| Crystal | Symmetry | Case | Method | Unit-cell parameter a [Å] | b-axis lattice constant [Å] | Unit-cell edge length c [Å] | Average distance from the dopant site to its 6 nearest neighbors [Å] | ΔV_atom/V_atom [%] |
|---|---|---|---|---|---|---|---|---|
| Mg2B2O5 | P-1, no. 2 | substitutional gallium on the magnesium site (site 2 of 2), doped with 12.5% gallium | PBE | 3.188 | 6.243 | 9.393 | 2.247 | 2.494 |